Calculated properties

1. RuTi (Pm-3m), dissolved Be, rich limits set by the pure elements or spontaneous vacancies, ignoring other compounds: RPBE on r2SCAN geometries (remark: the same calculation in r2SCAN missed its lab check; may not be converged with the cell's size; this route is in doubt) equilibrium activation energy of diffusion by Ti vacancies, from its most stable site (Ru-rich) 4.73 eV, equilibrium activation energy of diffusion by Ti vacancies, from its most stable site (Ti-rich) 7.18 eV
2. TiB2 (P6/mmm), Be impurity, rich limits from the elemental reference phases or the onset of spontaneous vacancy formation, neglecting secondary compound phases: PBEsol on r2SCAN geometries (remark: the same calculation in r2SCAN missed its lab check; may not be converged with the cell's size; this route is in doubt) equilibrium activation energy of diffusion by Ti vacancies, from its most stable site (Ti-rich) 15.26 eV, equilibrium activation energy of diffusion by Ti vacancies, from its most stable site (B-rich) 7.15 eV